orthorhombic LaPtPdGa$_2$ (space group #67), gold substituting for platinum, 1 out of 6; r2SCAN; average DOS within approximately ±0.4 eV of the Fermi level: 0.575 states/eV per atom
hexagonal Hf$_5$Si$_3$ (space group #193), magnesium substituting for hafnium (15-fold site), 1 out of 20; r²SCAN+rVV10; average DOS within approximately ±0.4 eV of the Fermi level: 0.444 states/eV per atom
hexagonal Ti$_4$AlGeC$_2$ (space group #187); r²SCAN+rVV10; average DOS within approximately ±0.4 eV of the Fermi level: 0.380 states/eV per atom
B2 TiCo (space group Pm-3m), Ag substituting for Ti, 12.5% Ag; PBEsol; average DOS within approximately ±0.4 eV of the Fermi level: 0.956 states/eV per atom; spin polarisation in the vicinity of the Fermi level: 10.76 %; net spin magnetisation per cell: 3.391 μ_B; max. atomic spin moment m$_s$: 0.501 μ_B
rhombohedral Na$_3$HgF$_6$ (space group #146); r²SCAN+D3(BJ)+SOC (remark: doubtful: the average over energy may be far from the value at the Fermi level itself, and can even change the other way); average DOS within approximately ±0.4 eV of the Fermi level: 0.550 states/eV per atom
tetragonal TiTa$_2$W$_5$ (space group #139), scandium substituting for titanium, 1 out of 4; r2SCAN; average DOS within approximately ±0.4 eV of the Fermi level: 0.859 states/eV per atom
monoclinic ordered CaIrGa$_{0.5}$Al$_{0.5}$ (space group #15), silver substituting for iridium, 1 out of 8; optB88-vdW; average DOS within approximately ±0.4 eV of the Fermi level: 0.451 states/eV per atom
monoclinic TiPt$_3$Si$_3$Ge (space group #6), neutral silicon vacancy defect (next to 5 Pt, 2 Si and 1 Ti), calculated in a cell of 32 atoms; r²SCAN+SOC; average DOS within approximately ±0.4 eV of the Fermi level: 0.407 states/eV per atom
monoclinic TaW$_3$S$_3$Se$_5$ (space group #6), neutral tungsten vacancy defect (next to 1 S and 5 Se), calculated in a cell of 24 atoms; HSE06+D3(BJ); average DOS within approximately ±0.4 eV of the Fermi level: 0.251 states/eV per atom
hexagonal Ta$_2$NbWS$_8$ (space group #187), indium substituting for tungsten, 1 out of 4; LDA (remark: doubtful: the cells may differ in a second way, such as a distortion that only some of them made, so their differences needn't come from the stated change); average DOS within approximately ±0.4 eV of the Fermi level: 0.608 states/eV per atom
Mg3La4Ge (space group P4/mmm), Pb substituting for Mg (14-fold site), 1 in 12; HSE06; average DOS within approximately ±0.4 eV of the Fermi level: 0.727 states/eV per atom
tetragonal Yb$_2$Ni$_4$SnPb (space group #123); HSE06 (remark: doubtful); average DOS within approximately ±0.4 eV of the Fermi level: 0.519 states/eV per atom
tetragonal TiPd$_2$ (space group #139); LDA; average DOS within approximately ±0.4 eV of the Fermi level: 0.667 states/eV per atom
monoclinic ordered Pd$_4$Te$_{0.5}$Se$_{0.5}$ (space group #5); PBEsol; average DOS within approximately ±0.4 eV of the Fermi level: 0.745 states/eV per atom
HfTiPd (space group P4/mmm); r2SCAN; average DOS within approximately ±0.4 eV of the Fermi level: 0.678 states/eV per atom
YCuAl2 (space group C2/m), La substituting for Y (20-fold site), 1 in 9; HSE06; average DOS within approximately ±0.4 eV of the Fermi level: 0.427 states/eV per atom